When the gas-phase dissociative ionization e⁻ + SeH(vinyl) → Se(vinyl)⁺ (rearranged) + H + 2 e⁻ is calculated with B2GP-PLYP-D3(BJ)//ωB97X-D3(BJ) (remark: not checked against measurements; a ground state's spin is unsure), the minimum energy thermochemically required for the reaction at 0 K is 11.46 eV.

We ran DD-PBE0 + transition-state theory with r2SCAN prefactors on H_i defect in amorphous In-Ga oxide, cation ratio In:Ga = 1:2 (number of atoms: 180, sample index: 1) (remark: a learned potential made the glass; the activation energy is too high, to judge by measurements; the highest saddle's energy is only estimated) and found that its effective activation energy of defect diffusion, charge state +1, 100 to 400 °C is 1.46 eV and its log D$_0$ (base 10, D$_0$ in cm²/s) from the Arrhenius relation D = D$_0$ exp(-E$_a$/kT), q = +1, 100 to 400 °C is -1.1.

When TiSi$_2$ in Fddd, #70 (C54 structure, axes b < a < c, in biaxial tension in (010), equal strains in the plane, free along its normal) is calculated with r2SCAN (remark: not checked against measurements; in r2SCAN an instability sets in before the peak), the ideal biaxial tensile strength σ$_{id}$ (first peak in true stress) is 20.6 GPa, the nominal equibiaxial strain at the stress maximum is 14 % and the ideal strength normalized by the biaxial modulus is 0.053.

When a surface O atom (bonded to H and Si, and to Hf of the adsorbate; 0.1 Å above the adsorbate-free surface's top heavy atom; one of 2 alike) beside intact adsorbed HfF4 on α-cristobalite SiO2(101) with 4.9 single silanols per nm² (coverage 0.61 per nm²) is calculated with PBEsol ΔSCF on r2SCAN+rVV10 geometries (remark: its lab check passed, but had no case like this), the binding energy E$_b$ of the oxygen 1s level with respect to the vacuum level of the surface without adsorbates (calibrated to one measured line) is 539.60 eV and the O 1s binding energy shift relative to the substrate peak is 1.66 eV.

We ran harmonic transition-state theory on r2SCAN+rVV10//rev-vdW-DF2 on *SiH$_3$N(C(CH$_3$)(NCH$_3$))(CH$_3$) → *SiH$_2$N(C(CH$_3$)(NCH$_3$))(CH$_3$) + *H over Ru(10-15) (remark: the same calculation in rev-vdW-DF2 missed its lab check on barriers; it probably has a faster way to split) and found that its log10 of the backward rate constant in site⁻¹ s⁻¹ at 300 °C and unit coverages is 9.6 and its log10 of the reactive sticking coefficient at 300 °C is 0.0.

When thermal ALD of Mo on Mo(321) from Mo(CH2CHCH2)Cp(CO)2, then HCOOH (doses: 10 Pa for 2 s then 100 Pa for 10 s, with 5 s purges) is calculated with a mean-field microkinetic model on RPBE//rev-vdW-DF2 (worse than guessing on published processes) (remark: this model missed its lab check; every site acts as a step edge in the model; the precursor already loosens a ligand as it lands; the model has no sink for the precursor's carbon, so any that stays limits growth; saturation is unsure, as dense layers rebuild the surface; no growth of Mo, with solid Mo2C favoured; that may be false, as this functional puts deposition too far uphill), the net Mo GPC at 400 °C is 0.054 atoms/nm².

We ran r2SCAN+rVV10 on a vacuum-separated ZrO$_2$ (001) slab containing 4 cation planes and constructed from the non-centrosymmetric orthorhombic structure (space group Pca2_1) (polar axis ∥ c, H$_2$O adsorbed on both sides (2 per side per 27 Å² cell), the positive side losing 1 H⁺ per cell to the negative side) (remark: not checked against measurements; sensitive to the arrangement of H; the k-mesh can miss a band edge) and found that its χ (bulk CBM, P⁺ surface) is 1.71 eV and its depth of the bulk conduction band minimum below the vacuum level of the negative polar face is 1.32 eV.

We ran HSE06 ΔSCF on r2SCAN+rVV10 geometries on a surface Si atom (bonded to 3 Si, and to C of the adsorbate; level with the adsorbate-free surface's top heavy atom) beside reacted C2H4 (turned into C2H5 (with H from the slab, on Si)) on Si(100)-(2×1):H with H–Si–Si–H dimers (adsorption density 0.85 nm⁻²) (remark: other products may be lower) and found that its binding energy E$_b$ of the silicon 2p3/2 level with respect to the vacuum level of the surface without adsorbates (calibrated to one measured line) is 104.10 eV and its Si 2p3/2 binding energy shift relative to the substrate peak is 0.19 eV.